Computed values

An In_Si center in reidite (ZrSiO4) (#88) (sublattice concentration 1/10) was studied in r2SCAN, where its ΔE_sub equals 6.57 eV.
In substituting for Ga in Ba4SrGaAl5 (P-6m2) (1 in 4) was studied in LDA (remark: doubtful: it includes the strain energy of another functional's geometry), where its ΔE_sub equals -0.43 eV.
Within optB88-vdW, an I_Se center (next to 3 Pt) in ZrPtSe4 (#12) (sublattice concentration 1/24) (remark: doubtful: it includes the strain energy of another functional's geometry) is found to have a ΔE_sub of 0.48 eV.
Within HSE06, Co substituting for Fe in FePd3 (P63/mmc) (1 in 6) (remark: doubtful: it includes the strain energy of another functional's geometry) is found to have a ΔE_sub of 0.77 eV.